Calculated properties

TiZr3Se8 in Pmm2, sheet, N = 2 layers by DFT (LDA) (remark: doubtful) -> ionization potential 5.90 eV
cubic Ag2O(111) slab in Pn-3m, 5.4 Å thick layer by DFT (r2SCAN) -> ionization potential 5.39 eV
gray antimony (Sb), (0001)-oriented surface, 3.7 Å thick layer by PBE+SOC -> ionization potential 4.95 eV
Hf6Se10TeS, sheet by hybrid DFT (HSE06) -> ionization potential 5.98 eV
Ga2Al3P4As in Cm, (010) surface, 7.8 Å film by DFT-PBEsol -> ionization potential 5.53 eV
Ta2O5(010) slab in Cmmm, 13.1 Å thick layer by DFT-PBE -> ionization potential 5.60 eV
B4 MgO(11-20) slab, 8.3 Å thick layer by vdW-DF-C09 -> ionization potential 5.39 eV [expt.: MgO (Fm-3m): ionisation energy 9.1 eV (UPS)]
stishovite (SiO2) in P42/mnm, (001)-oriented surface, 5.3 Å thick layer by DFT (r2SCAN) -> ionization potential 8.25 eV [expt.: SiO2 (amorphous): ionisation energy 9.4 eV]
CuI in P3m1, sheet, 2 layers by PBE+D3(BJ) -> ionization potential 4.72 eV [expt.: CuI (F-43m): ionisation energy 6 eV (photoemission threshold)]
AlGaSb2(11-20) slab in R3m, 4.3 Å thick layer by HSEsol -> ionization potential 5.44 eV
TlCsI2(10-10) slab in P-3m1, 4.5 Å thick layer by HSE06@PBE -> ionization potential 5.93 eV
2H-SnS2 in P-3m1, sheet, 4 layers by PBE+D3(BJ) -> ionization potential 6.62 eV [expt.: SnS2 (P-3m1): ionisation energy 6.44 eV (single crystal, 300 K, slight surface contamination, possible band bending, XPS)]
scheelite-type MoPbO4(001) slab, 6.2 Å thick layer by DFT-PBE -> ionization potential 7.21 eV
NH4CdCl3-type PbRbI3(010) slab, 9.5 Å thick layer by DFT-PBEsol -> ionization potential 5.73 eV
In2AlNP2 in P3m1, (11-20) surface, 3.8 Å film by DFT-PBEsol -> ionization potential 5.62 eV
InAlTl2Se4(100) slab in I-42m, 12.0 Å thick layer by DFT (r2SCAN) -> ionization potential 6.09 eV
InAlZnO4 in R3m, (11-20) surface, 6.6 Å film by DFT-PBE -> ionization potential 6.23 eV
zinc-blende CdS in F-43m, (110) surface, 10.3 Å film by HSE06@PBE -> ionization potential 6.61 eV [expt.: CdS (phase not stated): ionisation energy 6.7 eV (single crystal, (110) face, 1x1 surface)]
K3P(0001) slab in P63/mmc, 19.4 Å thick layer by DFT-PBEsol -> ionization potential 2.05 eV
Nd2O2Te(101) slab in I4/mmm, 3.8 Å thick layer by DFT-PBEsol -> ionization potential 3.03 eV
Al6SbAs5 in P31m, (10-10) surface, 6.1 Å film by SCAN -> ionization potential 5.47 eV
SiCO4(010) slab in Cc, 7.8 Å thick layer by DFT-PBE -> ionization potential 8.50 eV
3R-MoSe2, sheet, N = 2 layers by SCAN (remark: doubtful) -> ionization potential 5.36 eV
Hg2Cd2SeTe3(11-20) slab in P3m1, 4.5 Å thick layer by DFT-PBEsol -> ionization potential 5.39 eV